DFT results

According to LAK on r2SCAN geometries, an O atom (bonded to 2 Ga and 1 Zn; 3.14 Å from the defect) at an O vacancy holding one H (charge +1; as H on metal; the missing O was bonded to 2 Ga and 1 Zn; nearest metals Ga at 1.6 Å, Zn at 2.4 Å, Ga at 2.4 Å, Ga at 3.1 Å and Ga at 3.1 Å) in amorphous Ga-Zn-O with Ga:Zn = 2:1 (remark: such values missed their lab check; a learned potential made the glass) has a ¹⁷O C_Q of 4.54 MHz.

According to HSE06 on r2SCAN geometries, an O atom (of a hydroxyl; neighbours In at 2.29 Å (which has 6 O), In at 2.40 Å (6 O), In at 2.44 Å (6 O); H at 0.981 Å; 0.98 Å from the defect) at interstitial H (charge +1; as a hydroxyl; nearest metals In at 2.5 Å, In at 2.7 Å, In at 2.9 Å, In at 3.2 Å and In at 3.3 Å) in amorphous In-Ga-O with In:Ga = 3:1 (remark: such values missed their lab check; a learned potential made the glass) has a ¹⁷O C_Q of -5.60 MHz and a quadrupolar asymmetry parameter η_Q of 0.54.

According to LAK on r2SCAN geometries, an O atom (bonded to 3 Ga; 3.66 Å from the defect) at interstitial H (charge +1; as a hydroxyl; nearest metals Ga at 2.4 Å, Ga at 2.4 Å, Ga at 2.8 Å, Zn at 2.9 Å and Ga at 3.0 Å) in amorphous multicomponent oxide with In, Ga and Zn cations in a mole ratio of 1:4:1 (remark: such values missed their lab check; a learned potential made the glass) has a ¹⁷O C_Q of 4.80 MHz.

At the LAK on r2SCAN geometries level, an O atom (bonded to 1 Ga and 2 Zn; 2.95 Å from the defect) at interstitial H (charge -1; as a hydroxyl; nearest metals Zn at 2.5 Å, Ga at 2.5 Å, Zn at 2.6 Å, Ga at 2.7 Å and Zn at 2.8 Å) in amorphous Ga-Zn oxide (Ga:Zn = 1:2) (remark: such values missed their lab check; a learned potential made the glass; it may ionize in a larger cell; metals trap two of the electrons, and in HSE06 such forms are almost never as stable as charge +1; the sign means little, as η is near 1) shows a ¹⁷O C_Q of -3.76 MHz.

At the HSE06 on r2SCAN geometries level, an O atom (bonded to 2 In, 1 Ga and 1 Zn at 1.92 to 2.33 Å) in amorphous multicomponent oxide with In, Ga and Zn cations in a mole ratio of 2:1:3 (quenched structure 7, no defects) (remark: such values missed their lab check; a learned potential made the glass) shows a ¹⁷O C_Q of 3.36 MHz.

At the r²SCAN level, an O atom (bonded to 2 In and 1 Zn at 1.93 to 2.13 Å) in amorphous In-Ga-Zn oxide (In:Ga:Zn = 5:1:6) (defect-free, quenched sample 5) (remark: such values missed their lab check; a learned potential made the glass) shows a ¹⁷O C_Q of 2.91 MHz and a quadrupolar asymmetry parameter η_Q of 0.69.

At the HSE06 on r2SCAN geometries level, an O atom (bonded to 2 Ga and 1 Zn; to 1 In, 2 Ga and 1 Zn without the defect; 1.68 Å from the defect) at interstitial H (charge +1; as a hydroxyl; nearest metals Ga at 2.4 Å, Ga at 2.6 Å, Ga at 2.6 Å, In at 2.6 Å and In at 2.9 Å) in amorphous multicomponent oxide with In, Ga and Zn cations in a mole ratio of 3:2:1 (remark: such values missed their lab check; a learned potential made the glass; the sign means little, as η is near 1) shows a ¹⁷O C_Q of -3.65 MHz.

According to r²SCAN, an O atom (bonded to 3 Ga at 1.87 to 1.91 Å) in amorphous Ga-Zn oxide (Ga:Zn = 5:1) (defect-free, quenched sample 6) (remark: such values missed their lab check; a learned potential made the glass) has a ¹⁷O C_Q of 6.37 MHz and a quadrupolar asymmetry parameter η_Q of 0.22.

According to LAK on r2SCAN geometries, an O atom (of a hydroxyl; neighbours Ga at 1.96 Å (which has 5 O), Ga at 1.99 Å (5 O); H at 0.988 Å; 0.99 Å from the defect) at interstitial H (charge -1; as a hydroxyl; nearest metals Ga at 2.4 Å, Ga at 2.6 Å, Ga at 2.6 Å, Ga at 2.7 Å and Ga at 2.8 Å) in amorphous Ga2O3 (remark: such values missed their lab check; a learned potential made the glass; metals trap two of the electrons; includes a lasting rearrangement of the glass) has a ¹⁷O C_Q of -5.07 MHz and a quadrupolar asymmetry parameter η_Q of 0.71.

At the r²SCAN level, an O atom (bonded to 4 In; 3.24 Å from the defect) at an O vacancy holding one H (charge +1; as H on metal; the missing O was bonded to 3 In and 1 Zn; nearest metals Zn at 2.0 Å, In at 2.1 Å, In at 2.2 Å, In at 2.8 Å and In at 3.5 Å) in amorphous In-Zn-O with In:Zn = 2:1 (remark: such values missed their lab check; a learned potential made the glass) shows a ¹⁷O C_Q of 2.32 MHz and a quadrupolar asymmetry parameter η_Q of 0.48.

At the HSE06 on r2SCAN geometries level, an O atom (bonded to 3 In and 1 Zn; 2.65 Å from the defect) at an O vacancy holding one H (charge -1; as H on metal; the missing O was bonded to 3 In and 1 Ga; nearest metals Ga at 2.0 Å, In at 2.3 Å, In at 2.3 Å, In at 2.4 Å and Ga at 2.8 Å) in amorphous In-Ga-Zn oxide (In:Ga:Zn = 2:3:1) (remark: such values missed their lab check; a learned potential made the glass; it may ionize in a larger cell; metals trap two of the electrons, and in HSE06 such forms are almost never as stable as charge +1; includes a lasting rearrangement of the glass) shows a ¹⁷O C_Q of -4.18 MHz.

According to HSE06 on r2SCAN geometries, an O atom (bonded to 3 In at 2.03 to 2.15 Å) in amorphous In-Zn-O with In:Zn = 5:1 (quenched structure 3, no defects) (remark: such values missed their lab check; a learned potential made the glass) has a ¹⁷O C_Q of 5.56 MHz.

At the HSE06 on r2SCAN geometries level, an O atom (bonded to 2 Ga and 1 Zn; 2.20 Å from the defect) at an O vacancy holding one H (charge -1; as H on metal; the missing O was bonded to 2 Ga and 2 Zn; nearest metals Ga at 1.1 Å, Ga at 1.7 Å, Zn at 2.3 Å, Zn at 2.4 Å and Zn at 3.5 Å) in amorphous Ga-Zn-O with Ga:Zn = 1:1 (remark: such values missed their lab check; a learned potential made the glass; metals trap two of the electrons) shows a ¹⁷O C_Q of 5.88 MHz.

At the LAK on r2SCAN geometries level, an O atom (neighbours Ga at 1.83 Å (which has 4 O), Zn at 1.93 Å (4 O), Zn at 1.98 Å (4 O); 2.61 Å from the defect) at interstitial H (charge -1; as H on metal; nearest metals Ga at 1.6 Å, Ga at 2.0 Å, Ga at 2.9 Å, In at 3.0 Å and Zn at 3.3 Å) in amorphous multicomponent oxide with In, Ga and Zn cations in a mole ratio of 1:3:6 (remark: such values missed their lab check; a learned potential made the glass; usually not the lowest form at this charge) shows a ¹⁷O C_Q of 5.49 MHz and a quadrupolar asymmetry parameter η_Q of 0.35.

According to HSE06 on r2SCAN geometries, an O atom (bonded to 4 Zn; 3.85 Å from the defect) at interstitial H (charge -1; as a hydroxyl; nearest metals Zn at 2.3 Å, Zn at 2.5 Å, Zn at 2.5 Å, Zn at 2.6 Å and Zn at 2.9 Å) in amorphous multicomponent oxide with In, Ga and Zn cations in a mole ratio of 1:1:4 (remark: such values missed their lab check; a learned potential made the glass; metals trap two of the electrons, and in HSE06 such forms are almost never as stable as charge +1; includes a lasting rearrangement of the glass) has a ¹⁷O C_Q of 2.85 MHz.

According to LAK on r2SCAN geometries, an O atom (neighbours In at 2.06 Å (which has 4 O), In at 2.10 Å (6 O), In at 2.23 Å (5 O); 2.81 Å from the defect) at interstitial H (charge -1; as H on metal; nearest metals Zn at 1.6 Å, In at 1.9 Å, Ga at 3.4 Å, Zn at 3.5 Å and Zn at 3.5 Å) in amorphous In-Ga-Zn oxide (In:Ga:Zn = 2:1:2) (remark: such values missed their lab check; a learned potential made the glass; usually not the lowest form at this charge) has a ¹⁷O C_Q of 2.45 MHz and a quadrupolar asymmetry parameter η_Q of 0.15.

At the LAK on r2SCAN geometries level, an O atom (bonded to 1 In and 3 Zn; 2.92 Å from the defect) at interstitial H (charge -1; as a hydroxyl; nearest metals Zn at 2.2 Å, In at 2.5 Å, Zn at 2.5 Å, Zn at 2.6 Å and Zn at 2.7 Å) in amorphous In-Zn oxide (In:Zn = 1:2) (remark: such values missed their lab check; a learned potential made the glass; it may ionize in a larger cell; metals trap two of the electrons, and in HSE06 such forms are almost never as stable as charge +1; includes a lasting rearrangement of the glass) shows a ¹⁷O C_Q of -1.47 MHz.

According to HSE06 on r2SCAN geometries, an O atom (bonded to 1 Ga and 3 Zn at 1.88 to 2.16 Å) in amorphous Ga-Zn oxide (Ga:Zn = 1:5) (defect-free, quenched sample 5) (remark: such values missed their lab check; a learned potential made the glass) has a ¹⁷O C_Q of 4.20 MHz.

At the HSE06 on r2SCAN geometries level, an O atom (bonded to 2 In and 1 Zn; 2.78 Å from the defect) at two interstitial H from a split H2 (charge 0; as one H on metal and a hydroxyl; the metals nearest to either H are Zn at 1.7 Å, In at 2.1 Å, Zn at 2.5 Å, Zn at 2.5 Å and In at 2.7 Å) in amorphous InGaZnO4 (cooled at 270 K/ps) (remark: such values missed their lab check; a learned potential made the glass) shows a ¹⁷O C_Q of 4.98 MHz.

According to LAK on r2SCAN geometries, an O atom (bonded to 3 In; 3.86 Å from the defect) at interstitial H (charge -1; as H on metal; nearest metals In at 1.9 Å, In at 2.1 Å, Ga at 2.3 Å, Ga at 2.6 Å and In at 2.8 Å) in amorphous multicomponent oxide with In, Ga and Zn cations in a mole ratio of 10:1:1 (remark: such values missed their lab check; a learned potential made the glass; usually not the lowest form at this charge) has a ¹⁷O C_Q of 4.69 MHz.

At the HSE06 on r2SCAN geometries level, an O atom (bonded to 3 In; 2.85 Å from the defect) at an O vacancy holding two H (charge 0; as two H on metals; the missing O was bonded to 1 In and 2 Ga; nearest metals Ga at 2.0 Å, Ga at 2.2 Å, In at 2.7 Å, In at 3.4 Å and In at 3.6 Å) in amorphous multicomponent oxide with In, Ga and Zn cations in a mole ratio of 3:1:1 (remark: such values missed their lab check; a learned potential made the glass) shows a ¹⁷O C_Q of 5.11 MHz.

According to HSE06 on r2SCAN geometries, an O atom (bonded to 3 Ga at 1.82 to 2.02 Å) in amorphous In-Ga oxide (In:Ga = 1:2) (defect-free, quenched sample 3) (remark: such values missed their lab check; a learned potential made the glass) has a ¹⁷O C_Q of 5.01 MHz.

According to r²SCAN, an O atom (bonded to 2 In and 1 Ga; 2.28 Å from the defect) at an O vacancy (charge +2; the missing O was bonded to 4 In; nearest metals In at 2.1 Å, In at 2.2 Å, In at 2.2 Å, In at 2.2 Å and Ga at 3.4 Å) in amorphous In-Ga-O with In:Ga = 1:1 (remark: such values missed their lab check; a learned potential made the glass) has a ¹⁷O C_Q of 6.56 MHz and a quadrupolar asymmetry parameter η_Q of 0.24.

At the r²SCAN level, an O atom (bonded to 3 In and 1 Zn; 3.39 Å from the defect) at interstitial H (charge -1; as a hydroxyl; nearest metals In at 2.5 Å, In at 2.7 Å, In at 2.8 Å, In at 2.8 Å and In at 3.1 Å) in amorphous In-Zn-O with In:Zn = 1:1 (remark: such values missed their lab check; a learned potential made the glass; it may ionize in a larger cell; metals trap two of the electrons, and in HSE06 such forms are almost never as stable as charge +1) shows a ¹⁷O C_Q of -1.76 MHz and a quadrupolar asymmetry parameter η_Q of 0.87.